Simulation summary

Crystal & Space group & Case & Theory & Remark & ²⁷Al quadrupolar coupling constant [MHz] & Voronoi spin population of the atom [electrons] \\
\hline
wurtzite AlN & P63mc & B on Al's site next to interstitial H, charge 0, spin 1/2, about Cs symmetry, nucleus: Al with 4 N at 1.89 to 1.96 Å, 3.28 Å from the atom with the most spin & DD-PBE0 on HSE06 geometries & this charge is never the stable one & -3.23 & 0.020 \\